## polar Pca2₁ ZrO2 containing Sc on 12.5% of cation sites together with compensating O-site vacancies on 3.12% of O sites, clamped to the polar phase's (111) plane at 0% biaxial strain, in its own lowest orientation, one quasi-random Zr28Sc4O62 cell
r2SCAN+rVV10 results
remark: the best-oriented polar phase is strongly distorted
mean Bader charge of Sc: 2.12 e
mean Bader charge of Zr: 2.68 e
mean Bader charge of O: -1.35 e

## tetragonal (P42/nmc) HfO2 with Sc on 12.5% of the cation sites and Mo on 6.25% of the cation sites, stress-free, one quasi-random Hf26Sc4Mo2O64 cell
r2SCAN+rVV10 results
remark: the tetragonal cell is distorted, and is tetragonal only on average
mean Bader charge of Sc: 2.14 e
mean Bader charge of Hf: 2.74 e
mean Bader charge of Mo: 2.85 e
mean Bader charge of O: -1.33 e

## polar Pca2₁ HfO2 containing Sc on 12.5% of cation sites together with compensating O-site vacancies on 3.12% of O sites, clamped to the polar phase's (111) plane at -2% biaxial strain, in its own lowest orientation, one quasi-random Hf28Sc4O62 cell
r2SCAN+rVV10 results
mean Bader charge of Sc: 2.12 e
mean Bader charge of Hf: 2.72 e
mean Bader charge of O: -1.36 e

## polar orthorhombic (Pca21) ZrO2 with Sc on 12.5% of the cation sites and W on 6.25% of the cation sites, stress-free, one quasi-random Zr26Sc4W2O64 cell
r2SCAN+rVV10 results
mean Bader charge of Sc: 2.14 e
mean Bader charge of Zr: 2.69 e
mean Bader charge of W: 3.12 e
mean Bader charge of O: -1.32 e

## polar Pca2₁ HfO2 containing Sc on 6.25% of cation sites together with compensating O-site vacancies on 1.56% of O sites, clamped to the polar phase's (001) plane at +3% biaxial strain, in its own lowest orientation, one quasi-random Hf30Sc2O63 cell
r2SCAN+rVV10 results
mean Bader charge of Sc: 2.12 e
mean Bader charge of Hf: 2.73 e
mean Bader charge of O: -1.37 e